Simulation summary

Y2ScPt6Pd3 (C2/m) by r2SCAN+SOC => formation energy -1.0 eV/atom
Cd2HgSTe2 (I-4m2) by GGA-PBEsol => formation energy -0.4 eV/atom
Mo2RuCu (P4mm) by PET-OMAD-S (machine-learned potential) => formation energy 0.2 eV/atom
BaSr3Cu4Sb4 (C2/m) by GGA-PBEsol => formation energy -0.7 eV/atom
VRuAs (F-43m) by PET-OMAD-S (machine-learned potential) => formation energy -0.3 eV/atom
Rb6OTe2 (Fm-3m) by r2SCAN+D3(BJ)-ATM => formation energy -1.2 eV/atom
LuScTi4Co6 (I4/mmm) by GGA-PBEsol => formation energy -0.4 eV/atom
HfTaCu (I4mm) by MS2 (remark: doubtful: it includes the strain energy of another functional's geometry) => formation energy 0.0 eV/atom
Ti2NbTa3N6 (R3) by PET-OMat-S (machine-learned potential) => formation energy -1.1 eV/atom
RbLi2InBrCl5 (P1) by r²SCAN => formation energy -1.8 eV/atom
Ti2MoNi (P4/mmm) by RPA@r2SCAN => formation energy -0.2 eV/atom
SnHg3STe3 (Pmm2) by N12 => formation energy -0.1 eV/atom
Mg2Pt6C (Fm-3m) by PET-MAD-S 1.6 (machine-learned potential) => formation energy -0.4 eV/atom
Ge8SiC (Imm2) by PET-OMAD-S (machine-learned potential) => formation energy 0.2 eV/atom
Ta2Pb (Cmcm) by optB86b-vdW (remark: doubtful: it includes the strain energy of another functional's geometry) => formation energy 0.4 eV/atom
NaCuHgSnSSe3 (P1) by LDA => formation energy -0.4 eV/atom